Computed values

At the r2SCAN+rVV10 level, Sn3SeS2 (Immm, no. 71) shows a L* (CIELAB colour) of 81, a CIELAB a* of 1, a b* (CIELAB color) of -4 and a colour coordinate C* (CIELAB) of 4.
According to r2SCAN, Al8Ge (I4/mmm) has a L* (CIELAB colour) of 96, a CIELAB a* of 0.00, a b* (CIELAB color) of -1 and a colour coordinate C* (CIELAB) of 1.
According to r2SCAN, SrPdAu (Imma, no. 74) has a L* (CIELAB colour) of 81, a CIELAB a* of -1, a b* (CIELAB color) of 5 and a colour coordinate C* (CIELAB) of 5.
According to r2SCAN, WSb2S (C2/m, no. 12) has a L* (CIELAB colour) of 73, a CIELAB a* of 1, a b* (CIELAB color) of 0.00 and a colour coordinate C* (CIELAB) of 1.
According to r2SCAN, NiCu2Zn5 (I4/mmm, no. 139) has a L* (CIELAB colour) of 80, a CIELAB a* of -2, a b* (CIELAB color) of -4 and a colour coordinate C* (CIELAB) of 4.
According to r2SCAN, CoPt (Pmma, no. 51) has a L* (CIELAB colour) of 85, a CIELAB a* of 0.00, a b* (CIELAB color) of 3 and a colour coordinate C* (CIELAB) of 3.
According to r2SCAN, HfMo2Al2 (P4/mbm, no. 127) has a L* (CIELAB colour) of 75, a CIELAB a* of -1, a b* (CIELAB color) of -3 and a colour coordinate C* (CIELAB) of 3.
At the r2SCAN level, Sc4Hf3ZrN8 (R-3m) shows a L* (CIELAB colour) of 87, a CIELAB a* of -1, a b* (CIELAB color) of 95 and a colour coordinate C* (CIELAB) of 95.
According to r2SCAN, BaNiSn (P2_1/c, no. 14) has a L* (CIELAB colour) of 73, a CIELAB a* of -1, a b* (CIELAB color) of 5 and a colour coordinate C* (CIELAB) of 5.
According to r2SCAN, Ba2MgAu6Si (R-3m, no. 166) has a L* (CIELAB colour) of 78, a CIELAB a* of 4, a b* (CIELAB color) of -1 and a colour coordinate C* (CIELAB) of 4.
At the r2SCAN level, Ti2IrPd5 (Pbam) shows a L* (CIELAB colour) of 84, a CIELAB a* of 0.00, a b* (CIELAB color) of 2 and a colour coordinate C* (CIELAB) of 2.
According to r2SCAN, Nb6RuIr5 (C2/m, no. 12) has a L* (CIELAB colour) of 81, a CIELAB a* of -2, a b* (CIELAB color) of -3 and a colour coordinate C* (CIELAB) of 4.
At the r2SCAN level, PdSi3As2 (P1) shows a L* (CIELAB colour) of 76, a CIELAB a* of -1, a b* (CIELAB color) of 0.00 and a colour coordinate C* (CIELAB) of 1.
According to r2SCAN, Hf2ZnGe2 (C2/m, no. 12) has a L* (CIELAB colour) of 77, a CIELAB a* of 0.00, a b* (CIELAB color) of 3 and a colour coordinate C* (CIELAB) of 3.
According to r2SCAN+rVV10, Cs3In2Br7 (I4/mmm, no. 139) has a L* (CIELAB colour) of 28, a CIELAB a* of -2, a b* (CIELAB color) of -13 and a colour coordinate C* (CIELAB) of 13.
According to r2SCAN, ScCoSi2 (Immm) has a L* (CIELAB colour) of 72, a CIELAB a* of 1, a b* (CIELAB color) of -2 and a colour coordinate C* (CIELAB) of 2.